Formula  Symmetry  Functional  Remark  Result
NaTi2O3  P-3m1  r2SCAN  -  max. atomic moment 0.61 Bohr magnetons; magnetization 0.00 T; absolute DOS spin polarization at EF 0.0 %; magnetic energy difference ΔE = E_other − EFM (lowest-energy other order) -34 meV per magnetic atom
ZrCoSn  P-62m  r2SCAN+rVV10  -  max. atomic moment 1.31 Bohr magnetons; magnetization 0.00 T; absolute DOS spin polarization at EF 0.0 %; magnetic energy difference ΔE = E_other − EFM (lowest-energy other order) -88 meV per magnetic atom
LiMnIO6  R3  r2SCAN+U  -  max. atomic moment 2.62 Bohr magnetons; magnetization 0.39 T; magnetic energy difference ΔE = E_other − EFM (lowest-energy other order) 3 meV per magnetic atom
BaRuP  P4/nmm  r2SCAN+rVV10  -  max. atomic moment 0.02 Bohr magnetons; magnetization 0.02 T; absolute DOS spin polarization at EF 23 %
LiMnS2  Pnnm  r2SCAN  -  max. atomic moment 3.59 Bohr magnetons; magnetization 0.00 T; magnetic energy difference ΔE = E_other − EFM (lowest-energy other order) -20 meV per magnetic atom
MoTcTe2  P-6  r2SCAN+rVV10  the magnetic order is undecided  max. atomic moment 0.26 Bohr magnetons; magnetization 0.00 T; absolute DOS spin polarization at EF 0.0 %; magnetic energy difference ΔE = E_other − EFM (lowest-energy other order) -1 meV per magnetic atom
potassium hexachlorotechnetate  Fm-3m  r2SCAN+rVV10  -  max. atomic moment 2.06 Bohr magnetons; magnetization 0.00 T; magnetic energy difference ΔE = E_other − EFM (lowest-energy other order) -13 meV per magnetic atom
Na2FeAgAs2  P-4m2  r2SCAN  -  max. atomic moment 3.34 Bohr magnetons; magnetization 0.00 T; magnetic energy difference ΔE = E_other − EFM (lowest-energy other order) -252 meV per magnetic atom